Computed values

According to DFT-HSE06, a statistically disordered mixed crystal of GeSe1−xTex (x = 0.25) [Pnma] has a computed E_g of 1.2 eV.
At the r2SCAN+rVV10 level, PtBaSb (10-11) [P-6m2] (outermost layer Pt, subsurface Ba) shows a work function Φ of 3.5 eV.
According to r2SCAN with HSE06 band edges, an aluminum antisite on the lithium site (AlLi) in AlLiK2H6 [R-3m] (remark: further charges may be stable) has a ZPL energy for hole capture by the 0 charge state of 2.57 eV, a relaxation energy E_rel (hole capture, initial charge 0) of 1.11 eV, an average vibrational quantum for hole capture by a center of charge 0 of 116 meV, a crossing-point barrier for nonradiative multiphonon hole capture by the center in charge state 0 of 0.48 eV, a luminescence band maximum for radiative capture of a hole by the defect with charge 0 of 1.46 eV and a FWHM at 300 K of the luminescence from hole capture by a centre of charge 0 of 0.85 eV.
According to r2SCAN with HSE06 band edges, a zirconium interstitial (Zr_{i}) in lakargiite (calcium zirconate) (at the chemical potential limit most favorable to the defect) (remark: further charges may be stable) has an energy of formation for net charge +4 with the electron chemical potential at the VBM of -11.84 eV, an energy of formation for net charge +3 with the electron chemical potential at the VBM of -7.37 eV, an energy of formation for net charge +2 with the electron chemical potential at the VBM of -3.22 eV, an energy of formation for net charge +1 with the electron chemical potential at the VBM of 1.42 eV and an energy of formation for net charge 0 with the electron chemical potential at the VBM of 6.58 eV.
According to r2SCAN+rVV10 with HSE06 band edges, a tellurium antisite on the cadmium site (TeCd) in ordered CdTe0.875Se0.125 [F-43m] (atomic position 16e: 0.62, 0.62, 0.62) (remark: further charges may be stable) has an E(2+/1+) - E_VBM of 0.08 eV, an E_CBM - E(2+/1+) of 1.32 eV, an E(1+/0) - E_VBM of 0.28 eV and an E_CBM - E(1+/0) of 1.12 eV.
At the r2SCAN with HSE06 band edges level, lithium substituting for magnesium (LiMg) in ZnMg2O3 [P-3m1] (remark: further charges may be stable) shows an E(0/1-) - E_VBM of 1.00 eV and an E_CBM - E(0/1-) of 3.97 eV.
According to r2SCAN with HSE06 band edges, a sulfur interstitial (S_{i}) in SnGa4S7 [Pc] (at the chemical potential limit most favorable to the defect) (remark: further charges may be stable) has a formation energy with the Fermi level at midgap of 1.70 eV.
According to r2SCAN+rVV10, AlBiO3 [R-3] has an energy above the convex hull of 64 meV per atom, a cohesive energy of 5.28 eV/atom, a crystal density of 6.70 g/cm³ and a formation energy E_f calculated with spin–orbit coupling (SOC) of -2.237 eV/atom. When AlBiO3 (perovskite, R3c) is measured, the density is 8.201 g/cm³ (from unit-cell volume).
According to r2SCAN+U+rVV10, MnCd2Br6 [P-31m] has a nearest-neighbour Mn–Br distance of 2.71 Å and a nearest-neighbour Cd–Br distance of 2.78 Å.
At the DFT-r2SCAN level, a neutral Zn vacancy in ZnS [P3m1] (site 1a at 0 0 0.25, Zn-rich) shows a formation energy of 4.7 eV.
According to DFT-HSE06, the vacancy-titanium pair (VHf–TiHf) in ferroelectric orthorhombic hafnium oxide (remark: Ti_Hf–v_Hf can rearrange into a lower defect; v_Hf can rearrange into a lower defect) has an E_b for (Ti_{Hf}-v_{Hf})′′ from Ti_{Hf}× + v_{Hf}′′ (isolated defects minus complex) of 0.51 eV.
At the CCSD(T) embedded in RPA+ level, interstitial hydrogen diffusion in rhombohedral lithium tantalate (+1 charge state) (remark: this method missed its lab check) shows an activation energy for migration along [1 -1 -1] of 0.55 eV.
According to DFT-r2SCAN, the hafnium-fluorine pair (HfY–FO) in cubic yttrium oxide has a metastable E(2+/1+) - E_VBM of 3.94 eV and a metastable E(1+/0) - E_VBM of 3.86 eV.
According to r2SCAN+rVV10, Ba2IrAl [R3m] has an interlayer d-spacing of the bulk of 8.87 Å and a shortest interatomic distance between layers of 5.00 Å.
According to r2SCAN with HSE06 band edges, N on O's site in TiSi2O6 [C2/c] (site 8f at 0.12 0.07 0.63) (remark: further charges may be stable) has a no. of unpaired electrons for defect charge +3 of 0.00, a no. of unpaired electrons for defect charge +2 of 1, a no. of unpaired electrons for defect charge 0 of 1 and a no. of unpaired electrons for defect charge -1 of 0.00.
At the DFT-r2SCAN level, a neutral lanthanum vacancy defect (VLa) in SnNiLa [Pnma] (μ_La at the La-rich limit) shows a formation energy of 2.9 eV.
According to DFT-r2SCAN, Zr2HfN (001) [Cmc21] (outermost layer half a plane of N, subsurface HfZr and, on the other side, outermost layer half a plane of N, subsurface Zr) has a mean surface energy γ of 2.20 J/m^2 and a mean surface stress (f_xx + f_yy)/2 (tension positive) of 1.0 N/m.
At the r2SCAN+rVV10 with HSE06 band edges level, an antimony antisite on the silicon site (SbSi) in chalcopyrite CdSiSb2 (remark: further charges may be stable) shows an E(1+/1-) - E_VBM of 0.75 eV and an E_CBM - E(1+/1-) of 0.19 eV.
At the r2SCAN with HSE06 band edges level, interstitial H in AgAlGe2O6 [C2/c] (in equilibrium with the phases into which the crystal would decompose) shows an energy of formation for net charge +1 with the electron chemical potential at the VBM of -0.50 eV and an energy of formation for net charge -1 with the electron chemical potential at the VBM of 5.17 eV.
According to DFT-r2SCAN, Ir3Y5 (10-12) [P63/mcm] (outermost layer Ir, subsurface Y) has a work function Φ of 3.1 eV.
According to DFT-r2SCAN, a neutral calcium vacancy defect (VCa) in CrCa2N3 [P-1] (Wyckoff position 2i (0.34, 0.55, 0.3), Ca-rich limit) has an unrelaxed formation energy E_f of 5.30 eV and a net moment change of 2 μ_B.
According to r2SCAN+U, the (10-14) surface of CoSnF6 [R-3] (ending in half a plane of F over half a plane of F and CoSnF2) has a computed band gap energy at the crystal face of 3.19 eV.
At the DFT-r2SCAN level, Mo5Ta3 (011) [Immm] (outermost layer half a plane of Ta, subsurface Mo, Mo, Ta, Mo and Ta) shows a γ_surf of 3.3 J/m^2.
According to r2SCAN+rVV10, strontium oxychloride (10-10) [P63mc] (outermost layer Cl, subsurface 2 Cl, from the bulk band edges) has a CBM depth below vacuum of 1.4 eV.